Task: estimate the DFT-r2SCAN result for In4Ge2O8(OH)F3 [Pc].
Answer: net magnetic moment μ 0.0 Bohr magnetons per atom

Task: estimate the DFT-r2SCAN result for Gd4Mg3Rh2 [P2/m].
Answer: net magnetic moment μ 0.0 Bohr magnetons per atom

Task: estimate the r²SCANh result for Rb2MoS4 [Pnma].
Answer: net magnetic moment μ 0.0 Bohr magnetons per atom

Q: What does DFT-r2SCAN give for Fe2Al5 [C2/m]?
A: The net magnetic moment μ is 0.0 Bohr magnetons per atom.

Q: What does vdW-DF-cx give for manganese bismuth telluride [R-3m]?
A: The net magnetic moment μ is 0.0 Bohr magnetons per atom.

Task: estimate the DFT-r2SCAN result for CaFe2I8 [C2/m].
Answer: net magnetic moment μ 0.0 Bohr magnetons per atom

Task: estimate the DFT-r2SCAN result for Ta3NbW [C2/m].
Answer: net magnetic moment μ 0.0 Bohr magnetons per atom

Task: estimate the DFT-r2SCAN result for Lu2RuSn2 [Pbam].
Answer: net magnetic moment μ 0.0 Bohr magnetons per atom

Q: What does r²SCAN+rVV10 give for CsPrZnTe3 [Cmcm] (remark: 4f moments left out)?
A: The net magnetic moment μ is 0.0 Bohr magnetons per atom.

Q: What does DFT-r2SCAN give for Ta2S3 [P21/m]?
A: The net magnetic moment μ is 0.0 Bohr magnetons per atom.

Q: What does DFT-r2SCAN give for dolomite (calcium magnesium carbonate)?
A: The net magnetic moment μ is 0.0 Bohr magnetons per atom.

Q: What does DFT-r2SCAN give for Cu4Ge [I4/m]?
A: The net magnetic moment μ is 0.0 Bohr magnetons per atom.

Task: estimate the DFT-HSE06 result for Ti2Si2O7 [C2/m].
Answer: net magnetic moment μ 0.0 Bohr magnetons per atom

Q: What does DFT-r2SCAN give for CeFeGe3 [I4mm]?
A: The net magnetic moment μ is 0.0 Bohr magnetons per atom.

Q: What does DFT-r2SCAN give for Ti4ZnAl11 [P4/mmm]?
A: The net magnetic moment μ is 0.0 Bohr magnetons per atom.

Q: What does DFT-r2SCAN give for SrSn3Se4 [R-3m]?
A: The net magnetic moment μ is 0.0 Bohr magnetons per atom.